Computed values

Within DFT-PBEsol, Mg1 Sn1 Te2 in No. 166 (remark: without LO-TO splitting) is found to have an ω_max(Γ) of 194 cm^-1.

Within DFT-HSE06, As2 O2 Te1 in No. 139 (remark: without LO-TO splitting) is found to have an ω_max(Γ) of 400 cm^-1.

As1 I1 Ra2 in No. 166 (-1% uniaxial strain along [11-20]) was studied in DFT-r2SCAN (remark: without LO-TO splitting), where its ω_max(Γ) equals 131 cm^-1.

As1 In4 N1 P2 in No. 156 (on the lattice of In4NP2Sb) was studied in DFT-PBEsol (remark: without LO-TO splitting), where its ω_max(Γ) equals 471 cm^-1.

Co4 Fe1 in No. 87 was studied in DFT-r2SCAN (remark: without LO-TO splitting), where its ω_max(Γ) equals 281 cm^-1.

ScAl2N3 in I-4m2 (at 5 GPa) was studied in DFT-PBEsol (remark: without LO-TO splitting), where its ω_max(Γ) equals 766 cm^-1.

Hg1 P2 in No. 33 (-0.75% uniaxial strain along [001]) was studied in DFT-r2SCAN (remark: without LO-TO splitting), where its ω_max(Γ) equals 464 cm^-1.

Al1 Au2 In1 in No. 123 was studied in MACE-MPA-0 (machine-learned potential) (remark: doubtful: it relaxed to a cell whose proportions differ from the given one's by over 8%; without LO-TO splitting), where its ω_max(Γ) equals 154 cm^-1.

C1 Ga1 Ta1 Zr1 in No. 164 was studied in MACE-MPA-0 (machine-learned potential) (remark: without LO-TO splitting), where its ω_max(Γ) equals 516 cm^-1.

Ga1 K1 Mg2 S4 in No. 121 was studied in DFT-r2SCAN (remark: without LO-TO splitting), where its ω_max(Γ) equals 360 cm^-1.

As2 La1 Ni2 in No. 139 (+1.5% biaxial strain in the (001) plane) was studied in DFT (LDA) (remark: without LO-TO splitting), where its ω_max(Γ) equals 251 cm^-1.

Within PET-OMAD-S (machine-learned potential), Mg6IrCu2 in P-3m1 (remark: without LO-TO splitting) is found to have an ω_max(Γ) of 322 cm^-1.

Within DFT-PBEsol, Au1 Cu4 La1 in No. 216 (remark: without LO-TO splitting) is found to have an ω_max(Γ) of 254 cm^-1.

Within MACE-MPA-0 (machine-learned potential), TiPd2 in I4/mmm (remark: without LO-TO splitting) is found to have an ω_max(Γ) of 201 cm^-1.

Fr1 I2 K1 in No. 166 was studied in DFT-PBEsol (remark: without LO-TO splitting), where its ω_max(Γ) equals 103 cm^-1.

Cd1 Cu4 Sc1 in No. 216 (+2.4% biaxial strain in the (110) plane, other dimensions held) was studied in PET-MAD-S 1.6 (machine-learned potential) (remark: without LO-TO splitting), where its ω_max(Γ) equals 279 cm^-1.